DFT results

LaPtGeSi in P2_1/m, germanium-site aluminum (AlGe), on 1 of 8 sublattice sites / PET-OMAD-S (machine-learned potential) / ΔE_sub 0.25 eV
InSb2S4F, antimony-site germanium (GeSb) (5-fold site) in a sheet, on 1 of 8 sublattice sites / EV93 (remark: doubtful) / E_vac − E_VBM 5.11 eV